Computed values

tantalum pentoxide (Ta2O5) (Cmmm), biaxially strained by -1.2% in the (001) plane | DFT (PBEsol) | E_strain 8.147 meV/atom | mean in-plane stress σ∥ (positive = tensile) -7.694 GPa
GaNi2Ru (Fm-3m) | DFT (PBEsol) | magnetization M 0.30 Bohr magnetons per atom
copper antimony ditelluride (CuSbTe2) (R3m) | PET-OMat-S (machine-learned potential) | c11 40.51 GPa | c12 33.80 GPa | c13 31.84 GPa | c33 64.32 GPa | c44 -13.15 GPa
BrI2Tl3 (P-6m2) | DFT (PBE) | cell length a 4.802 angstrom | lattice parameter c 12.88 angstrom | mass per unit volume 6.115 g/cm^3 | mean NN distance 3.481 angstrom
AsCa2Rb2Sb (P4mm) | DFT (PBEsol) (remark: doubtful) | directional harmonic mean hole mass ⟨1/mh*⟩⁻¹ 1.347 m0
zircon-type scandium phosphate (I4_1/amd), -1.5% uniaxial strain parallel to [110] | DFT (r2SCAN) | directional harmonic mean hole mass ⟨1/mh*⟩⁻¹ 2.401 m0
CaCsF6Mn (Imma) | DFT (r2SCAN) | magnetization M 0.00 Bohr magnetons per atom
WMo2N3 (P-3m1), +1.6% biaxial strain in the (0001) plane | vdW-DF-cx | density of states within about 0.4 eV of the Fermi energy 0.469 states/eV per atom